PBEsol + Kubo-Greenwood run on nickel monoaluminide (NiAl) [Pm-3m, No. 221], Nb randomly substituted for Al, 12% of Al sites or 6.1 defects per 100 total sites, initial magnetic moments parallel, no phonons, isotropic average finished: residual resistivity of one spin channel alone (spin parallel to the starting moments) = 150 μΩ cm, residual resistivity of one spin channel alone (spin antiparallel to the starting moments) = 150 μΩ cm